Ba₂ScCl₇ (P2₁/c) was studied in r²SCAN+rVV10, where its formation energy relative to the convex hull equals 8 meV per atom, its E_coh per atom equals 4.60 eV per atom and its density equals 3.43 g/cm³.
LiCd2InS4 (Cm) was studied in r²SCAN, where its electron DOS effective mass equals 0.24 mₑ, its effective conduction band density of states (300 K) equals 2.9e+18 per cm³, its energy difference between the first and second conduction bands equals 1.07 eV, its hole effective mass equals 1.1 mₑ, its density of states effective mass of holes equals 1.4 mₑ and its valence-band effective DOS at 300 K equals 4.3e+19 per cm³.
Within r²SCAN, CdAl₂B₂₈ (P1) is found to have a formation energy per atom of -0.04 eV per atom.
Within r²SCAN, La4InGe2 (I-42d) is found to have a lightness (L*) of 75, a CIE a* of 0.00, a b* coordinate in CIELAB colour space of 4 and a chroma in the CIE L*a*b* colour space of 4.
hexagonal close-packed Rh was studied in r²SCAN, where its λ_dip (reflectance) equals 490 nm and its R at the reflectance dip equals 73 %.
Within r²SCAN+U, MnSbO4 (Cmmm) is found to have an average net Bader charge per Mn atom of 1.91 e, an average net Bader charge per Sb atom of 3.08 e and an average net Bader charge per O atom of -1.25 e.
SrAgAl₂Si (Imm2) was studied in r²SCAN, where its principal EFG component Vzz at the Sr site equals 1.52 ×10²¹ V/m², its Sr quadrupolar asymmetry parameter ηQ equals 0.03, its magnitude of the Sr quadrupole coupling constant equals 11.2 MHz, its frequency of the uppermost Sr NQR line equals 1.87 MHz, its principal EFG component Vzz at the Ag site equals -5.48 ×10²¹ V/m² and its Ag quadrupolar asymmetry parameter ηQ equals 0.79.
C₁₅H₁₈O₃S (P2₁) was studied in r²SCAN+rVV10, where its average volume per atom equals 8.8 Å^3/atom.